When the decomposition of adsorbed RhCl to Rh and Cl adatoms on Rh(211) precovered with 7.5 × 10¹⁴ O atoms/cm² (cell cross-section 1.07 nm^2) is calculated with harmonic transition-state theory on r2SCAN+rVV10//rev-vdW-DF2 (remark: the same calculation in rev-vdW-DF2 missed its lab check on clean surfaces' barriers; the layer rearranges into a higher form than its reference, and a lower one may exist; the barrier may be far too high, as the path may not begin at the reactant's lowest pose; the surface itself rearranges; the slab's lower magnetic state isn't used), the log10 of the forward rate constant in s⁻¹ (200 °C) is 4.7, the log10 of the forward rate constant in s⁻¹ (300 °C) is 6.1 and the log10 of the forward rate constant in s⁻¹ (400 °C) is 7.1.

When V_O containing one H in a-Ga₂O₃ (charge: 0, H–Ga bonds: 1.58 Å and 1.73 Å, nearest O to H: 2.46 Å) is calculated with r²SCAN (remark: a learned potential made the glass), the Bader charge of H is -0.44 e.

When gaseous Zr(NH2)3⁻ (singlet, anion of: triamidozirconium) is calculated with PBE0-D3(BJ)//ωB97X-D3(BJ), the electronic energy of the triplet relative to the singlet is 0.43 eV.

We ran r2SCAN-D4//ωB97X-D3(BJ) on the gas-phase dissociative ionization e⁻ + Lu(OH) → Lu⁺ + OH + 2 e⁻ (remark: not checked against measurements) and found that its thermochemical threshold energy at 0 K is 11.70 eV.

We ran RPBE on the Σ5 (310)[001] symmetric tilt CSL boundary in L1₂ Al₃Sc with Al substituted by W (1 solute atom per 1.06 nm²) (remark: not checked against measurements) and found that its Rice-Wang change in the work of separation per solute atom (negative if embrittling) (solute at its most stable site on either fracture surface) is 0.85 eV.

When wurtzite-type GaN with indium substituted on 33.3% of the cation sites ((0001) film, -1% epitaxial strain, one Ga₃₂In₁₆N₄₈ SQS supercell, single-domain state) is calculated with r²SCAN (remark: not checked against measurements), the elastic constant C11 is 314 GPa, the elastic constant C12 is 136 GPa, the elastic constant C13 is 100 GPa, the elastic constant C33 is 343 GPa and the elastic constant C44 is 75 GPa.

We ran TASK on r2SCAN geometries on InGaZnO₄:Zr (R3m, 25% substitution on the Zn site, [Zr] = 3.1×10²¹ cm⁻³) (non-SOC calculation, crystal with distinct Ga and Zn layers, ordered array of charge-neutral dopants, undoped lattice constants from r2SCAN) (remark: the same calculation in HSE06 missed its lab check) and found that its computed change in the band gap (undoped host with as many electrons in jellium) is -0.173 eV, its rise of the absorption edge (undoped host with as many electrons in jellium) is 2.518 eV, its optical effective mass (undoped host with as many electrons in jellium) is 0.762 m_e and its unscreened plasma energy (undoped host with as many electrons in jellium) is 3.33 eV.

When CF₃ on the (101) face of low-cristobalite SiO₂ bearing 4.9 single silanol groups per nm² (coverage 0.61 per nm², reacted: split into CHOF2 (with OH from the surface, unbound) and F (on Si), 1 C-F bond opened) is calculated with ωB97M-V//r2SCAN+rVV10 (remark: the same calculation in r2SCAN+rVV10 missed its lab check; other products may be lower), the reactive adsorption energy from the gas (negative if exothermic) is -1.08 eV.